First-principles data

With ωB97M-V/SMD//B3LYP-D4, we obtain for the first transition state in the aqueous cleavage of the In-P bond of In(OH)2(H2O)-PH2 (a cluster model of InP) by water (helped by NH3) (3 further explicit waters, etchant at 1 mol/L, hydrolysis; at this point: H transfer) a WBI of the In–P bond to the leaving group of 0.69 and a leaving P atom charge (IAO) of 0.08 e.